{"formula": "cubic CaO₃Si perovskite", "case": "Pb_Ca defect, Pb doping level: 25%", "xc": "AM05", "calculated widest gap near the Fermi level [eV]": 3.563, "calculated gap between filled and empty levels [eV]": 3.563}
{"formula": "tetragonal As₂In₄PSb", "sg": "I4̄2m, tetragonal", "case": "Ti_In defect, 1 out of 16", "xc": "r²SCANh", "remark": "doubtful", "calculated widest gap near the Fermi level [eV]": 0.699}
{"formula": "rhombohedral O₃SbTl", "sg": "R3̄, rhombohedral", "case": "S_O defect, 1 out of 18", "xc": "HSE06", "remark": "doubtful: it relaxed to a cell whose proportions differ from the given one's by over 8%", "calculated widest gap near the Fermi level [eV]": 3.749, "calculated gap between filled and empty levels [eV]": 3.749}
{"formula": "GaAl5P3Sb3", "sg": "Pm", "xc": "OFR2", "calculated widest gap near the Fermi level [eV]": 0.640, "calculated gap between filled and empty levels [eV]": 0.640}
{"formula": "monoclinic Al₂InN₆Sc₃", "sg": "Pm, monoclinic", "xc": "HSE06", "calculated widest gap near the Fermi level [eV]": 2.244, "calculated gap between filled and empty levels [eV]": 2.244}
{"formula": "triclinic Pb₇Se₈Sn", "sg": "P1̄, triclinic", "case": "V_Se× defect (site 2 of 4), 32-site supercell", "xc": "HSE06", "calculated widest gap near the Fermi level [eV]": 0.231, "calculated gap between filled and empty levels [eV]": 0.231}
{"formula": "monoclinic Ba₂Se₄Si", "sg": "P2₁/m, monoclinic", "xc": "r²SCAN+D3(BJ)", "calculated widest gap near the Fermi level [eV]": 2.829, "calculated gap between filled and empty levels [eV]": 2.829}
{"formula": "tetragonal ordered Ge₀.₇Si₀.₃", "sg": "I4̄m2, tetragonal", "case": "Sb_Ge defect (site 3 of 4), 1 out of 21", "xc": "HSE06", "remark": "doubtful: the k-mesh, or the interpolation on it, may be too coarse", "calculated widest gap near the Fermi level [eV]": 0.881}